Simulation summary

According to evGW@r2SCAN, Sc2GaAl2N5 [R3m] has a computed band gap of 2.25 eV. At the DFT (r2SCAN) level, CuPt-ordered In2AsSb [R3m] shows a volume of 31.8 Å³/atom. At the rev-vdW-DF2 level, HgPb2I4 [C2/m] shows a lowest optical phonon at the zone centre (negative if imaginary) of 16.12 cm⁻¹. According to optPBE-vdW, Te4Sb3AsSe2 [Cm] (remark: doubtful: the gap is so narrow that the bands may be inverted) has a hole mass (harmonic mean over directions) of 0.274 m_e. At the r2SCAN+D4 level, Bi4AsPSe3S [Cm] (remark: doubtful: it includes the strain energy of another functional's geometry) shows a formation energy of -0.27 eV/atom. According to PET-OMat-S (machine-learned potential), In4GaAs3Sb2 [R3m] (under 3 GPa pressure) (remark: without LO-TO splitting) has a highest zone-center phonon frequency of 220 cm-1. According to DFT-PBEsol, LaYGeSe [R3m] (remark: without LO-TO splitting) has a highest zone-center phonon frequency of 190 cm-1. At the DFT-PBEsol level, Nb2AlN [P63/mmc] shows a density of states within about 0.2 eV of the Fermi level of 0.286 states/eV per atom, a shear modulus (Hill average) of 118.5 GPa, a Young's modulus (Hill average) of 298.4 GPa, an elastic constant C11 of 331.1 GPa, an elastic constant C12 of 136.4 GPa and an elastic constant C13 of 143.1 GPa. According to PET-OMAD-S (machine-learned potential), NbWMoC3 [Cm] has a shear modulus (Hill average) of 198.5 GPa, a Young's modulus (Hill average) of 492.0 GPa, a Poisson's ratio (Hill average) of 0.239, a longitudinal speed of sound in a polycrystal of 7.358 km/s, a transverse speed of sound in a polycrystal of 4.309 km/s and an elastic Debye temperature of 648.0 K. According to DFT-PBEsol, Ag3SbTe4 [I-42m] has a lowest optical phonon at the zone centre (negative if imaginary) of 26.25 cm⁻¹. According to r2SCAN+SOC, Ta6SeS [Pm-3] has a volume of 16.8 Å³/atom. At the DFT (r2SCAN) level, Pd8Te [I4/mmm] (remark: without LO-TO splitting) shows a highest zone-center phonon frequency of 184 cm-1. According to EAM (force field), AgCuAl2 [Cm] (remark: doubtful: it relaxed to a cell whose proportions differ from the given one's by over 8%) has a volume of 15.7 Å³/atom. At the rev-vdW-DF2 level, HfPtS2Se2 [Cm] (remark: doubtful: the cells may differ in a second way, such as a distortion that only some of them made, so their differences needn't come from the stated change) shows a hole mass (harmonic mean over directions) of 0.732 m_e, a shear modulus (Hill average) of 19.38 GPa and a Young's modulus (Hill average) of 49.90 GPa. At the DFT-PBEsol level, In5Ga2Sb7 [I-4m2] shows a volume of 32.8 Å³/atom. According to DFT (r2SCAN), InBiO4 [C2/c] has a volume of 12.6 Å³/atom. According to DFT (r2SCAN), MgZn4S4Te [R3m] has a lowest optical phonon at the zone centre (negative if imaginary) of 39.11 cm⁻¹. At the hybrid DFT (HSE06) level, MgCu2In [P4/mmm] shows a bulk modulus of 79 GPa. According to r2SCAN+SOC, MgCd2SSe2 [Cmc21] has a hole mass (harmonic mean over directions) of 0.487 m_e. At the hybrid DFT (HSE06) level, LaHfPt2Ge2 [P-3m1] shows a density of states within about 0.2 eV of the Fermi level of 0.311 states/eV per atom, a shear modulus (Hill average) of 56.40 GPa, a Young's modulus (Hill average) of 147.8 GPa, an elastic constant C11 of 258.2 GPa, an elastic constant C12 of 114.3 GPa and an elastic constant C13 of 77.69 GPa. At the hybrid DFT (HSE06) level, NbB [P21/m] shows a density of states within about 0.4 eV of the Fermi level of 0.204 states/eV per atom. According to HSEsol, SrZrSi2O7 [C2] (biaxial ε∥ = +1%, (001) plane) has a computed smallest direct gap of 6.357 eV. At the DFT (LDA) level, Na2ClBr [R-3m] shows a volume of 22.5 Å³/atom. At the WC level, ZrTiCuIn [P4mm] (remark: doubtful) shows a mean Fermi velocity of 2.545 10⁵ m/s.